First-principles data

HSE06+BSE gives Li2O (lithium oxide) in Pnma (-1.5% (100) biaxial strain) a binding energy of the lowest direct exciton of 1.117 eV, an energy of the lowest bright exciton of 6.768 eV and a refractive index at 589 nm with excitons of 1.859. In the lab, unstrained Li2O (cubic, Fm-3m) shows a refractive index of 1.644 (at 589 nm, 298 K). DFT-PBEsol gives Al5Co2Ru3 in P2/m a volume of 12.5 Å³/atom.